Ba(N3)2 (P21/m): theory against experiment

Bulk modulus. Calculations give 38.93 GPa with PBEsol, 42 GPa with r2SCAN+rVV10, 33.3 GPa with PET-OMat-S (machine-learned potential) and 39 GPa with r2SCAN. In the lab it is 42 GPa.

Static dielectric constant. Calculations give 6.79 with r2SCAN+D3, 6.9 with r2SCAN, 6.81 with LDA, 6.85 with r2SCANh, 7.49 with PBE0, 10.2 with RPBE, 7.58 with B3LYP, 8.07 with PBE, 7.97 with revPBE+D3, 7.39 with PBEsol, 8.27 with BLYP, 6.78 with r2SCAN0, 7.6 with HSE06 and 9.67 with revPBE. Experiment gives 7.7.

Density. Calculations give 3.33 g/cm³ with PBEsol, 3.31 g/cm³ with r2SCAN+rVV10, 3.18 g/cm³ with HSE06 and 3.23 g/cm³ with r2SCAN. Experiment gives 3.22 g/cm³.